At the r2SCAN meta-GGA level, an O atom (bonded to 2 Ga and 1 Zn; to 1 In, 1 Ga and 1 Zn without the defect; 3.92 Å from the defect) at an O vacancy holding one H (charge +1; as H on metal; the missing O was bonded to 1 In, 1 Ga and 2 Zn; nearest metals Zn at 1.6 Å, In at 2.2 Å, Zn at 2.6 Å, Ga at 3.1 Å and In at 3.4 Å) in amorphous InGaZnO4 (cooled at 270 K/ps) (remark: such values missed their lab check; a learned potential made the glass; includes a lasting rearrangement of the glass) shows a quadrupole coupling C_Q of ¹⁷O of 4.75 MHz and a field-gradient asymmetry η of 0.79.